MoZrN (#129) by r²SCAN-L -> density of states within about 0.2 eV of the Fermi level 0.431 states/eV per atom
ordered In<sub>0.2</sub>Ga<sub>0.8</sub>P<sub>0.4</sub>Sb<sub>0.6</sub> (#160), at 4 GPa by TPSS -> density of states within about 0.2 eV of the Fermi level 0.028 states/eV per atom
Ge2S3Te (Pm), on the lattice of Hf2S3Te by optB88-vdW -> density of states within about 0.2 eV of the Fermi level 0.303 states/eV per atom
AuAs (#164) by r²SCAN -> density of states within about 0.2 eV of the Fermi level 0.380 states/eV per atom, Drude plasma energy (mean over directions) 6.156 eV, Drude plasma energy (in the basal plane) 6.583 eV, Drude plasma energy (along c) 5.198 eV, resistivity times mean free path, ρλ (mean over directions) 12.41 10⁻¹⁶ Ω m², resistivity times mean free path, ρλ (in the basal plane) 11.03 10⁻¹⁶ Ω m²